Computed values

crystal & space group & system & theory & remark & result \\
\hline
GaN & No. 36 & C$_{N}$ center, under +1.5% of biaxial strain in the (11-20) plane, 1 in 16 & DFT (PBE) & doubtful & net spin moment of the cell 0.097 μB; largest spin moment on one atom 0.020 μB \\
(110) VNiSi surface & No. 216 & 5.7 Å film & DFT (PBEsol) & doubtful & density of states within about 0.2 eV of the Fermi level 0.569 states/eV per atom; spin polarisation near the Fermi level -10.40 % \\
HfZrNb$_2$O$_8$ & No. 6 & - & revPBE & doubtful & density of states within about 0.4 eV of the Fermi level 0.424 states/eV per atom \\
SbInSeTe$_2$ & - & neutral Te$_{Se}$ center in a sheet, 35-atom cell, from the pure elements & optB88-vdW & doubtful: it includes the strain energy of another functional's geometry & formation energy 0.5 eV \\
KBiS$_2$ & - & (11-20) film, about 10 Å thick, with Rb for the outermost K & DFT (PBEsol) & - & calculated smallest direct gap 1.192 eV \\
L10 NiCu & P4/mmm & (110) surface, 10.3 Å film & r2SCAN meta-GGA & - & work function 4.9 eV \\
(11$\bar{2}$0) WCr$_2$P$_3$ surface & No. 187 & 9.3 Å film & MACE-MPA-0 (machine-learned potential) & - & surface energy 2.1 J/m2 \\
B$_2$PN & - & sheet & DFT-LDA & - & ionization potential 5.3 eV \\
(100) Sc$_5$AlN$_6$ surface & No. 12 & 20.1 Å film & PW91 & - & ionization potential 3.4 eV \\
(110) GaSb surface & No. 123 & 11.6 Å film & PET-MAD-S 1.6 (machine-learned potential) & - & surface energy 0.4 J/m2 \\
HfGeSi$_4$N$_8$ & No. 6 & - & PET-OMAD-S (machine-learned potential) & - & bulk modulus 198 GPa \\
ScInN$_2$ & No. 166 & neutral V$_{Sc}$ center, 28-atom cell, from the pure elements & PET-OMat-S (machine-learned potential) & - & formation energy 8.2 eV \\